Calculated properties

Formula  Space group  Functional  Volume [Å³ per atom]
Ca2SrSe3  Immm, #71  r2SCAN  27.7
double perovskite LuBa2SbO6  -  PET-OMat-S (machine-learned potential)  15.0